We ran r²SCAN on Zn5Se4S (I-4) (temperature: 900, carriers: holes, doping: 19) and found that its thermoelectric power factor (PF) anisotropy ratio, best/worst axis, with hole doping optimized for the best axis (AMSET, T = 900 K) is 1.1, its peak p-type ZT at 900 K with an assumed lattice thermal conductivity is 0.75, its hole deformation potential is 1.9 eV, its high-frequency dielectric constant used as input to AMSET is 6.2, its static dielectric constant ε_s (AMSET input) is 9.3 and its effective PO phonon energy ħω_PO is 33 meV.